DFT results

Task: estimate the hybrid DFT (HSE06) result for Rb$_7$BaSbTe$_3$ (space group Immm).
Answer: calculated lowest direct bandgap 1.43 eV and calculated band gap with SOC 1.32 eV

Task: estimate the DFT (r2SCAN) result for Y$_2$Te$_3$ (space group Fddd).
Answer: E$_f$ -1.70 eV per atom

Q: What does DFT (r2SCAN) give for CdInLiSe4Sr (space group I-4, No. 82)?
A: The r2SCAN high-frequency relative permittivity is 5.72.

Task: estimate the r2SCAN+D4 result for the (0001) facet of LiBiSeI$_2$ (space group P3m1).
Answer: γ$_{surf}$ 0.15 J m⁻²

Q: What does r2SCAN+rVV10 give for 1T-VSe$_2$ (space group P-3m1)?
A: The atomic volume is 20.6 Å³/atom.

Task: estimate the DFT (r2SCAN) result for In$_2$SeS$_2$ (space group I4$_1$md).
Answer: r2SCAN high-frequency relative permittivity 4.66

Task: estimate the DFT (r2SCAN) result for LiSn$_2$Te$_3$ (space group P4/mmm).
Answer: mass density 5.87 g/cm3, energy above the lowest-energy combination of other phases 51 meV per atom, E$_{coh}$ 2.91 eV per atom and DOS at E$_F$ 0.52 per eV per atom

Task: estimate the DFT (r2SCAN) result for Ho$_6$Ni$_{13}$Ga$_3$C (space group R-3m) (spin polarisation off).
Answer: atomic volume 14.5 Å³/atom

Task: estimate the hybrid DFT (HSE06) result for Ag$_2$BeGeS$_4$ (space group Pmn2$_1$).
Answer: E$_f$ -0.51 eV per atom

Task: estimate the r2SCAN+rVV10 result for NdTe$_2$ (space group P4/nmm).
Answer: G-modulus 28 GPa and Young's modulus 73 GPa

Task: estimate the DFT (r2SCAN) result for Gd$_4$NiSi$_3$O$_{13}$ (space group P6$_3$).
Answer: E$_f$ -3.25 eV per atom

Task: estimate the hybrid DFT (HSE06) result for CsNbTeO$_6$ (space group P312).
Answer: calculated lowest direct bandgap 3.54 eV